DFT results

With rev-vdW-DF2, we obtain for dissociation of adsorbed CN into C* and N* on Mo(110) (remark: not checked against measurements) a reaction energy (each species adsorbed separately) of -0.51 eV.